Simulation summary

At the PBEsol level, a (100)-oriented SnGe surface [P21, monoclinic] (12.6 Å film, hydrogen-capped) shows a γ (relative to bulk and molecular H2) of 0.529 J m⁻².